Simulation summary

crystal, symmetry, theory, remark, mixing enthalpy with respect to R3m Bi₂Te₃ and R3m Sb₂Te₃ [meV atom⁻¹]
BiSbTe₃, "Cm, monoclinic", HISS, doubtful: it includes the strain energy of another functional's geometry, -1.366